DFT results

a-SiO<sub>2</sub> (4.1 OH/nm²), Mo(CO)6 adsorbed on a full inhibitor layer of octylphosphonic acid (bound by OctPO3H2 + OH* → PC8H18O3* + H2O; 4.1 per nm²), 1.45 nm² of surface per supercell | r2SCAN+rVV10 (remark: not checked against measurements; one patch of a glass that a learned potential made; the slab has a lower form) | ΔE<sub>ads</sub> for the molecularly adsorbed state (negative = stable) -0.51 eV